- monoclinic GaIn$_7$S$_3$Se$_5$ in No. 6, ultrathin sheet, 2 layers: HISS (remark: doubtful) IP 6.43 eV
- trigonal CdHgTe$_2$ (11$\bar{2}$0) in No. 156, 11.5 Å film: DFT (PBEsol) IP 5.13 eV
- monoclinic BiO$_6$Pb$_2$Ru (001) in No. 14, 8.3 Å film: HSE06 hybrid DFT (remark: not the ground state) IP 5.16 eV
- orthorhombic CGeSi$_2$ (110) in No. 42, 4.9 Å film: DFT (PBEsol) IP 4.94 eV
- ZrSe2Cl2, sheet: HISS IP 6.78 eV
- orthorhombic CuScSeSrTe$_2$ (110) in No. 63, 11.9 Å film: r2SCAN meta-GGA IP 4.76 eV
- orthorhombic Cl$_2$H$_2$MgO (100) in No. 62, 4.4 Å film: TASK IP 7.75 eV
- Zr3S2Se3Te, sheet: r2SCAN meta-GGA IP 5.47 eV
- tetragonal BrH$_4$P in No. 129, ultrathin sheet, 1 layer: r²SCAN+D3(BJ) IP 6.56 eV
- tetragonal Cd$_2$CuInS$_4$ (100) in No. 121, 5.6 Å film: HSE06 hybrid DFT IP 5.62 eV
- monoclinic ClHfSe$_2$Tl (010) in No. 11, 11.3 Å film: DFT (PBEsol) IP 5.49 eV
- tetragonal O$_5$TaV (100) in No. 85, 6.8 Å film: MS1 IP 7.70 eV
- Mg3Zn3S5Se in Cm, (010) surface, 17.7 Å film: MS2 IP 6.24 eV
- orthorhombic CdHgSeTe (010) in No. 26, 7.7 Å film: DFT-LDA IP 5.22 eV
- Ga$_2$STe, neutral antisite S on the Te sublattice in a sheet, 32-atom cell: r²SCAN+D3(BJ)-ATM (remark: doubtful) IP 5.82 eV
- monoclinic GeO$_2$ (001) in No. 14, 9.6 Å film: DFT (PBEsol) IP 7.65 eV
- Pb3SeTe2 in P4/nmm, (001) surface, 18.8 Å film: DFT (PBEsol) IP 4.51 eV
- O$_2$Zr, (110) surface slab, about 7 Å thick, with W for the outermost Zr: r2SCAN meta-GGA IP 5.24 eV
- monoclinic Br$_2$CsFSn (010) in No. 11, 10.9 Å film: r²SCAN+D3(BJ)+SOC IP 5.13 eV
- rhombohedral InScSe$_2$ (11$\bar{2}$0) in No. 166, 9.6 Å film: DFT-LDA IP 4.34 eV
- monoclinic AuLa$_2$OP$_2$ (110) in No. 12, 8.0 Å film: DFT (PBEsol) IP 3.06 eV
- hexagonal BiClTe in No. 186, ultrathin sheet, 3 layers: HSE06@PBE (remark: doubtful) IP 4.77 eV
- monoclinic Br$_4$CaTl$_2$ (100) in No. 12, 12.2 Å film: DFT (PBEsol) IP 6.15 eV
- AlO$_3$Sc, (010) surface slab, about 8 Å thick (on the ordered crystal's own axes), with In for the outermost Sc: HSE06 hybrid DFT IP 6.54 eV